Calculated properties

[r2SCAN] cubic WN [Pm-3m, cubic], dissolved Re, chemical-potential range limited by precipitation of the pure elements or by vacancies forming spontaneously, without other compounds as competing phases (remark: not checked against measurements): equilibrium activation energy of diffusion as an interstitial, from its most stable site (W-rich) = 5.96 eV, equilibrium activation energy of diffusion as an interstitial, from its most stable site (N-rich) = 6.92 eV
[r2SCAN] Cr-doped zinc-blende GaN (8.33% of cations replaced), cell and ions relaxed to zero stress, single Ga44Cr4N48 SQS cell (remark: not checked against measurements): lattice constant a = 4.503 Å